{"compound": "solution-phase reaction H2O2 + Ge(SiH3)3(SiH2OH) → H2O + Ge(SiH3)3(OSiH2OH) (solvent: water)", "system": "undissociated molecules at 1 mol/L in pure water, no explicit solvent", "method": "DLPNO-CCSD(T)/CBS//B3LYP-D4 plus ωB97M-V/SMD solvation", "remark": "checked against only a few measurements", "ΔG_rxn at 25 °C [kJ/mol]": -437.4}
{"compound": "otherwise bare Si(001)-2×1 with one Sn atom in the nearest like top site that isn't bonded to the site", "system": "reaction H* + H* → H2(g) (recombinative desorption) at neighbouring atoms of two dimers in one row (Si-H and Si-H), 2.36 nm² cell", "method": "transition-state theory on rev-vdW-DF2//r²SCAN+rVV10", "remark": "r2SCAN+rVV10 missed its lab check on barriers; a bare dimer is flat rather than buckled in some state", "base-10 logarithm of the barrier-crossing rate constant in s⁻¹ at 400 °C": -0.5, "base-10 logarithm of the barrier-crossing rate constant in s⁻¹ at 600 °C": 2.9, "base-10 logarithm of the barrier-crossing rate constant in s⁻¹ at 800 °C": 5.0, "base-10 logarithm of the barrier-crossing rate constant in s⁻¹ at 1000 °C": 6.5}
{"compound": "amorphous SiO2 with a surface OH density of 4.1 nm⁻²", "system": "etch step (*O)2SiF2 + CH3F(g) → (*O)SiF3 + *OCH3 (CH3F breaking the Si-O back bond; once the site has reacted with 1 HF), at the Si that starts bonded to F at 1.57, F at 1.58, O at 1.60 and O at 1.61 Å, whose 1.61 Å bond breaks, 1.45 nm² cell", "method": "transition-state theory on rev-vdW-DF2//r²SCAN+rVV10", "remark": "r2SCAN+rVV10 missed its lab check on barriers; one patch of a glass that a learned potential made; one site of one small amorphous model; the surface is metastable, as it has a lower form", "log₁₀ of the barrier-crossing rate (s⁻¹ per free site) from the gas phase at 25 °C and 1 Torr": -29.8, "log₁₀ of the barrier-crossing rate (s⁻¹ per free site) from the gas phase at 250 °C and 1 Torr": -16.3, "log₁₀ of the barrier-crossing rate (s⁻¹ per free site) from the gas phase at 600 °C and 1 Torr": -8.9, "log10 of the rate constant in s⁻¹ for reaction from the adsorbed state at 25 °C": -24.8, "log10 of the rate constant in s⁻¹ for reaction from the adsorbed state at 250 °C": -9.3, "log10 of the rate constant in s⁻¹ for reaction from the adsorbed state at 600 °C": -1.0}
{"compound": "4H-SiC", "space_group": "P63mc", "system": "silver at an interstitial site, net spin 1 μB at charge 0 and 0 μB at charge -1, in a metastable form at charge -1", "method": "DD-r²SCAN", "remark": "one charge is never the lowest (negative U); such barriers missed their lab check, and real ones can be far lower", "electron capture barrier Eb (classical, CCD, initial charge state q = 0) [eV]": 0.05, "electron capture barrier from Marcus theory (initial charge state 0) [eV]": 0.03}
{"compound": "CuH", "space_group": "P63mc", "method": "rev-vdW-DF2", "top of the phonon spectrum, neglecting LO/TO splitting [cm⁻¹]": 1167, "zero-point energy [eV atom⁻¹]": 0.109, "molar vibrational entropy at 298 K (per mole of formula units) [J/(mol K)]": 48.8}
{"compound": "AlMe3 adsorbed on bare anatase TiO2(001)", "system": "coverage 0.78 per nm², intact", "method": "HSE06-D3//r²SCAN+rVV10", "remark": "not checked against measurements; the real surface's reconstruction is left out; counts from the monomer, though the vapour can be largely dimers; at best metastable, as a reacted form is lower in r2SCAN+rVV10; a bond of the surface opens", "E_slab+ads − E_slab − E_ads,free [eV]": -2.73}
{"compound": "amorphous Ga2O3 (a-Ga2O3)", "system": "O atom (bonded to 3 Ga; 2.79 Å from the defect) at interstitial H (charge +1; as a hydroxyl; nearest metals Ga at 2.4 Å, Ga at 2.5 Å, Ga at 3.0 Å, Ga at 3.3 Å and Ga at 3.4 Å)", "method": "LAK on r²SCAN geometries", "remark": "such values missed their lab check; a learned potential made the glass", "C_Q (e²qQ/h) of ¹⁷O [MHz]": 3.78}
{"compound": "clean RuAl(110)", "system": "surface Al atom (bonded to 6 Ru and 3 Al, and to C and Co of the adsorbate; 0.1 Å below the adsorbate-free surface's top heavy atom) beside reacted Co(CO)3(NO) (split into C2CoNO3 (on Al and Ru) and CO (on Ru)), coverage 1.00 per nm²", "method": "r²SCAN ΔSCF on r²SCAN+rVV10 geometries", "remark": "its lab check passed, but had no case like this; its calibration, in a metal, may not carry over; other products may be lower", "EB(Al 2p3/2) (EF = 0, calibrated to one experimental line) [eV]": 72.02}
{"compound": "half-Heusler MgPtSb", "space_group": "F-43m", "method": "PBEsol", "remark": "not checked against measurements", "specific Sharvin conductance, (001) plane [×10¹⁵ S/m²]": 0.657, "specific Sharvin conductance, (110) plane [×10¹⁵ S/m²]": 0.637, "specific Sharvin conductance, (111) plane [×10¹⁵ S/m²]": 0.667, "average Sharvin conductance per unit area over all plane orientations [×10¹⁵ S/m²]": 0.654}
{"compound": "Cl adsorbed on the Al/Ni-terminated (110) surface of NiAl with 10.7 preadsorbed O atoms per nm²", "system": "0.94 nm² cell", "method": "rev-vdW-DF2", "remark": "this method missed its lab check on clean surfaces; the surface itself rearranges", "chemisorption or physisorption energy (negative if bound) [eV]": -3.27, "E_ads − E_ads(clean surface), positive if weaker [eV]": 0.05}
{"compound": "a free-standing (011) film of 6 cation layers cut from monoclinic (P21/c) HfO2", "system": "bare", "method": "HSE06 on r²SCAN+rVV10 geometries", "remark": "this method missed its lab check; the k-mesh can miss a band edge", "ionisation energy from the bulk band edge (mean of both faces) [eV]": 7.01}
{"compound": "bare W(110)", "system": "reaction [C2H5O]* + Hf(MeCp)2Me(OMe) → Me* + [C2H5O]Hf(MeCp)2(OMe) (Hf(MeCp)2Me(OMe) = methoxo(methyl)bis(methylcyclopentadienyl)hafnium) at a full inhibitor layer of ethanol (bound by EtOH → C2H5O* + ½ H2; 6.7 per nm²), less one molecule per cell,, 1.48 nm² cell", "method": "r²SCAN+rVV10", "remark": "not checked against measurements; the reference layer relaxed to a lower form", "reaction energy with the products still adsorbed, referenced to the separated reactants [eV]": -0.77, "reaction energy between isolated reactants and isolated products [eV]": -0.31}
{"compound": "ruthenium (0001) bearing a complete H adlayer in the fcc positions", "system": "C atom (in C7H20NSi, which has no bond to the surface; bonded to 3 H and Si; C-Si 1.85 Å; one of 2 alike) of reacted SiMe3(NEt2) (turned into C7H20NSi (with H from the slab, with no bond to the surface)), coverage 0.99 per nm²", "method": "RPBE ΔSCF on r²SCAN+rVV10 geometries", "remark": "its lab check passed, but had no case like this; other products may be lower; the hole is probably overscreened in this small cell; a charge-transfer final state, so the main line may lie higher", "EB(C 1s) (EF = 0, calibrated to one experimental line) [eV]": 285.47}
{"compound": "second transition state in the aqueous cleavage of the Si-O bond of Si(CH2SiH3)(OH)2-OSiH3 (a cluster model of a low-k film or a silane's monolayer) by H3PO4", "system": "3 further explicit waters, etchant at 1 mol/L, associative path; at this point: H transfer", "method": "B3LYP-D4/C-PCM", "d(Si–O) for the bond to the leaving group [Å]": 1.737, "imaginary frequency magnitude [cm⁻¹]": 459}
{"compound": "amorphous In-Ga-Zn oxide (In:Ga:Zn = 2:3:1)", "system": "O atom (bonded to 2 In, 1 Ga and 1 Zn; 3.13 Å from the defect) at an O vacancy (charge 0; the missing O was bonded to 1 In and 2 Ga; nearest metals Ga at 1.4 Å, Ga at 1.7 Å, In at 2.3 Å, Ga at 3.5 Å and Zn at 3.6 Å)", "method": "r2SCAN", "remark": "such values missed their lab check; a learned potential made the glass", "C_Q (e²qQ/h) of ¹⁷O [MHz]": 2.73, "asymmetry ηQ of the quadrupole coupling tensor": 0.24}
{"compound": "HfF4(100) with an extra HfF4 formula unit", "system": "reaction Hf* + 4 F* + HCl(g) → HfF3Cl(g) + HF(g) at the added Hf atom (originally bonded to 6 F), 1.52 nm² cell", "method": "r²SCAN+rVV10", "remark": "this method missed its lab check on which materials etch", "net reaction energy per atom removed [eV]": 2.30}
{"compound": "hydrogen atom in an interstitial hole at the Σ5 (310)[001] symmetric tilt coincidence-site-lattice boundary in CsCl-structure RhAl", "system": "one solute atom per 0.84 nm²", "method": "PBEsol", "remark": "not checked against measurements", "segregation energy of the most favorable segregation site, with respect to an interstitial site in bulk RhAl (negative for binding) [eV]": -1.42}
{"compound": "O vacancy with 2 added H atoms near the amorphous HfO2/amorphous InGa3Zn2O8 interface", "system": "5.8 Å into the amorphous HfO2 from interface 1", "method": "HSE06", "remark": "one site in one model; the passivant doesn't stay bonded at the defect", "total spin moment in charge state +4 [μ_B]": 0.00}
{"compound": "gas-phase reaction GaCl2(OtBu) → GaCl2(OH) + Me2C=CH2", "method": "CCSD(T)//PBE0-D3(BJ)", "remark": "not checked against measurements", "ΔH‡_298K for a single step [kJ/mol]": 232.9}
{"compound": "O vacancy near the amorphous HfO2/amorphous In3GaZn2O8 interface", "system": "0.1 Å into the amorphous HfO2 from interface 2, at a site bonded to 2 Hf + 1 Zn", "method": "HSE06", "remark": "one site in one model; one charge is only metastable; a nearby site is lower; a lower state of another sort isn't counted; a lower structure may be missing; this method missed its lab check; includes rebonding", "mass-weighted structural difference between the equilibrium geometries in charge states +2 and 0 [amu^½ Å]": 23.0}
{"compound": "gas-phase dissociative electron attachment e⁻ + SH(NEtMe) → S(NEtMe) + H⁻", "method": "r²SCAN-D4//ωB97X-D3(BJ)", "remark": "not checked against measurements", "Eth (thermochemical, 0 K) [eV]": 2.09}
{"compound": "aqueous [Sn(C3H2O4)(H2O)2]", "system": "seesaw, singlet, ligand bound by 2 carboxyl O; ligand, in any protonation state: malonate", "method": "ωB97M-V/SMD//B3LYP-D4 with 12 explicit outer waters", "total intrinsic atomic orbital (IAO) charge on the outer waters [e]": 0.02}
{"compound": "TaC", "space_group": "Fm-3m", "system": "Ta migration by the vacancy mechanism, self-diffusion", "method": "r2SCAN", "relaxation volume in the lowest-energy state [Å3]": -2.3, "saddle-point relaxation volume [Å3]": 5.7}
{"compound": "gas-phase reaction cyclo[CH(CH3)CH2CH2CH2CH2CH2] → cyclo[CH(CH3)CH2CH2CH2CHCH] + H2", "method": "optB88-vdW//PBE0-D3(BJ)", "remark": "not checked against measurements", "reaction enthalpy ΔrH at T = 298 K [kJ/mol]": 107.4}